Computed values

Fe4Al3 in I4/mmm was studied in GGA-PBEsol, where its formation energy equals -0.22 eV/atom.
Ca2OCl2 in P-3m1 was studied in GAM, where its electron effective mass equals 0.95 m_e.